Calculated properties

crystal	space group	case	functional	remark	A(¹³C) principal value (smallest in magnitude) [MHz]	A(¹³C) principal value (second largest in magnitude) [MHz]	largest-magnitude principal value of the ¹³C hyperfine tensor [MHz]	core spin-polarisation contribution to the ¹³C Fermi contact term [MHz]
4H-carborundum	-	magnesium-silicon pair (Mg_{Si}–Si_{C}), 4H polytype, charge +1, spin 1/2, on the hexagonal site of Si and the quasi-cubic site of C, about Cs symmetry, nucleus: C with 4 Si at 1.88 to 1.90 Å, 3.24 Å from the atom with the most spin, mean of 2 alike	HSE	this charge is never the stable one	16.0	16.3	35.1	-6.53
C	Fd-3m	Ga on C's site, charge 0, spin 1/2, about C3v symmetry, nucleus: C with 4 C at 1.53 to 1.54 Å, 3.72 Å from the atom with the most spin, mean of 3 alike	HSE	-	2.11	2.18	6.69	-1.24